Simulation summary

When a surface Si atom (bonded to 3 Si, and to O of the adsorbate; level with the adsorbate-free surface's top heavy atom) beside reacted 2,2,6,6-tetramethyl-3,5-heptanedione (enol) (turned into C11H21O2 (with H from the slab, on Si)) on dimerized Si(100) (2×1) with a monolayer of H, one on each dimer atom (surface coverage 0.42 nm⁻²) is calculated with r²SCAN+rVV10 (remark: other products may be lower), the shortest bond length Si-Si is 2.35 Å, the longest bond length Si-Si is 2.42 Å and the bond length Si-O (to the adsorbate) is 1.66 Å.